RPBE on rescaled PBEsol geometries predicts that a kink in the alternating A- and B-type close-packed steps on the (0001) surface of elemental ruthenium (Ru) (space group P6_3/mmc) (unreconstructed, from the vicinal (-1 4 -3 25) surface with kinks 9.4 Å apart and terraces 8.3 Å wide, mean of the A and B steps) (remark: the same calculation in r2SCAN+rVV10 missed its lab check) has an estimated mean kink–kink distance for noninteracting thermal kinks at T = 25 °C of 6100 nm.
LDA on rescaled PBEsol geometries gives a kink on the close-packed B-type step (triangular microfacet) on the (111) surface of copper (Cu) (space group Fm-3m) (unreconstructed, from the vicinal (13 15 7) surface with kinks 8.8 Å apart and terraces 7.3 Å wide) (remark: the same calculation in r2SCAN+rVV10 missed its lab check; not converged with the slab's thickness or the k-mesh) an estimated mean kink–kink distance for noninteracting thermal kinks at T = 25 °C of 77 nm.